- Li₃AlAs₂ in Ibam: r2SCAN electronic permittivity 7.63